Computed values

Crystal & Space group & System & Method & Remark & Result \\
\hline
HfAg & P4/nmm & - & DFT (PBEsol) & - & volume 18.7 A^3/atom \\
2H delafossite CuAlO2 & - & - & HSE06 hybrid DFT & - & formation energy per atom -2.19 eV atom⁻¹ \\
IrRhSi2 & Pmn2_1 & (2,2) superlattice & DFT (PBEsol) & - & volume 13.7 A^3/atom \\
NiHgGa & P42/mmc & - & r2SCAN meta-GGA & - & power reflection coefficient at 589 nm 44.36 %; optical constant n at 589 nm 3.202; extinction coefficient k at 589 nm 2.315; optical constant n at 193 nm 0.963; extinction coefficient k at 193 nm 1.908 \\
MoSi2-type Ti2Zn & I4/mmm & - & PBEsol+SOC & - & density of states N(E) averaged over approximately EF ± 0.4 eV 0.904 states/eV per atom \\
Ag4PtAu & P-3m1 & (4,4) superlattice & DFT (PBEsol) & - & calculated electronic band gap 0.00 eV \\
TiCo2AsP & P3m1 & (3,3) superlattice & r2SCAN meta-GGA & doubtful: the average over energy may be far from the value at the Fermi level itself, and can even change the other way & density of states N(E) averaged over approximately EF ± 0.4 eV 0.740 states/eV per atom \\
Hf2TaNbCr8 & P-4m2 & (2,2) superlattice & r2SCAN meta-GGA & - & mass per unit volume 10.24 g/cm^3; average nearest-neighbor distance 2.604 Å; a-axis length 4.933 Å; unit-cell parameter c 13.95 Å; mean interatomic distance between niobium and its 16 nearest neighbouring atoms 2.926 Å; mean interatomic distance between tantalum and its 16 nearest neighbouring atoms 2.922 Å \\
InGaAs2 & P3m1 & (1,1) superlattice & DFT-LDA & - & shear modulus (VRH average) 33.27 GPa; VRH Young's modulus 85.51 GPa; νH 0.285; calculated Vickers hardness (empirical relation) 5.024 GPa; longitudinal sound velocity vl (polycrystalline) 4.442 km/s; shear sound speed (polycrystalline) 2.436 km/s \\
A15 Mo3Pt & Pm-3n & - & HSE06 hybrid DFT & - & density of states N(E) averaged over approximately EF ± 0.4 eV 0.742 states/eV per atom \\
BaFeCoP2 & I-4m2 & - & DFT (PBEsol) & - & bulk modulus K 102 GPa \\
Ca6SnGeO2 & Pmma & (2,2) superlattice & SOGGA & - & formation energy per atom -1.63 eV atom⁻¹ \\
Co2HfSiGe & I4mm & (3,3) superlattice & BEEF-vdW & - & formation energy per atom -0.54 eV atom⁻¹ \\
chalcopyrite-type CuPN2 & - & - & DFT-LDA & - & directionally averaged hole effective mass (harmonic mean) 1.663 m0 \\
AgInSeS & Pm & (1,1) superlattice & HSE06 hybrid DFT & - & calculated electronic band gap 0.00 eV \\
Sc3AsS2 & Immm & - & DFT-LDA & - & density of states N(E) averaged over approximately EF ± 0.4 eV 0.465 states/eV per atom \\
KCuC2 & P4_2/mmc & - & DFT (PBEsol) & - & median energy of optical excitations 3.923 eV \\
TlInSb4 & P6/mmm & 1 + 1 superlattice & PET-MAD-S 1.6 (machine-learned potential) & - & elastic modulus C11 27.72 GPa; elastic modulus C12 37.39 GPa; elastic modulus C13 12.47 GPa; elastic modulus C33 24.86 GPa; elastic modulus C44 5.36 GPa \\
AgAuO2 & P2/m & 1 + 1 superlattice & r2SCAN+D3(BJ) & - & mass per unit volume 9.786 g/cm^3; average nearest-neighbor distance 2.030 Å; lattice parameter b 3.047 Å; mean interatomic distance between gold and its 2 nearest neighbouring atoms 2.030 Å; mean interatomic distance between silver and its 2 nearest neighbouring atoms 2.039 Å \\
MnCoRu4Sb2 & P4/mmm & 1 + 1 superlattice & DFT (PBEsol) & - & volume 14.5 A^3/atom \\
Nb2WAl & P4/mmm & - & PET-MAD-S 1.6 (machine-learned potential) & - & volume 16.9 A^3/atom \\
CrFeSiGe & P4/mmm & 2 + 2 superlattice & DFT (PBEsol) & - & density of states N(E) averaged over approximately EF ± 0.4 eV 0.977 states/eV per atom; spin polarization near the Fermi level -25.49 %; largest atomic spin magnetic moment 1.988 μ_B; magnetocrystalline anisotropy per atom (positive favours an easy axis over an easy plane) -0.017 meV atom⁻¹; volumetric magnetocrystalline anisotropy Kmc (positive for easy axis, negative for easy plane) -0.236 MJ/m³; element-resolved orbital moment for the most magnetic element 0.004 μ_B \\
MnFe & Pm-3m & - & r2SCAN meta-GGA & - & density of states N(E) averaged over approximately EF ± 0.4 eV 0.989 states/eV per atom; spin polarization near the Fermi level 82.35 %; largest atomic spin magnetic moment 2.746 μ_B \\
HfZrTiAlN & Amm2 & (1,1) superlattice & PET-OMat-S (machine-learned potential) & - & shear modulus (VRH average) 85.45 GPa; VRH Young's modulus 211.6 GPa; highest Gamma-point phonon wavenumber of the calculated cell 526.4 1/cm; νH 0.238; longitudinal sound velocity vl (polycrystalline) 5.807 km/s; shear sound speed (polycrystalline) 3.405 km/s \\
Co8NiPd & Pmmm & (1,1) superlattice & DFT (PBEsol) & - & calculated electronic band gap 0.00 eV \\
NbSeSH & R3m & (2,2) superlattice & HSE06+D3(BJ) & - & bulk modulus K 72 GPa \\
W2IrCo & P4/mmm & - & PET-OMat-S (machine-learned potential) & - & shear modulus (VRH average) 138.6 GPa; VRH Young's modulus 358.8 GPa; elastic modulus C11 380.6 GPa; elastic modulus C12 270.0 GPa; elastic modulus C13 208.9 GPa; elastic modulus C33 482.4 GPa \\
HfScGa4 & Pmmm & 1 + 1 superlattice & r2SCAN meta-GGA & - & mean interatomic distance between hafnium and its 14 nearest neighbouring atoms 2.999 Å \\
In2SeS & P4/mmm & 3 + 3 superlattice & HSE06 hybrid DFT & - & volume 23.9 A^3/atom \\
In4P2AsSb & I-4 & - & HSE06 hybrid DFT & - & calculated electronic band gap 0.77 eV \\
InBiV2O8 & I-4 & (1,1) superlattice & HSE06 hybrid DFT & - & strong-absorption onset (α = 10 μm⁻¹) 3.582 eV; power reflection coefficient at 589 nm 18.24 %; optical constant n at 589 nm 2.491; extinction coefficient k at 589 nm 0.000; optical constant n at 193 nm 2.476; extinction coefficient k at 193 nm 1.043 \\
SrAuAs & P6_3/mmc & - & r2SCAN meta-GGA & - & volume 24.8 A^3/atom \\